{"compound": "gallium(III) arsenide (GaAs)", "system": "vacant gallium site complexed with tellurium substituting for arsenic, charge 0, spin 1, about C3v symmetry, nucleus: As with 4 Ga at 2.45 to 2.48 Å, 4.12 Å from the atom with the most spin, mean of 6 alike", "method": "r²SCAN on HSE06 geometries", "remark": "the ground state is unsure; probably depends on the cell's size", "⁷⁵As nuclear quadrupole coupling constant [MHz]": 13.4, "integrated spin magnetization in the atom's Voronoi volume [electrons]": 0.044}